Computed values

At the harmonic transition-state theory on rev-vdW-DF2 level, cyclo[C(CH2CH3)(SiH)CHCHCHCH]* → EtCp* + SiH* on Co/Si-terminated CoSi2(110) (remark: this method missed its lab check on barriers) shows a log10 of the forward rate constant in s⁻¹ (200 °C) of 8.0, a log10 of the forward rate constant in s⁻¹ (300 °C) of 9.0, a log10 of the forward rate constant in s⁻¹ (400 °C) of 9.8 and a log10 of the backward rate constant in s⁻¹ (300 °C, per site at unit coverages) of 3.7.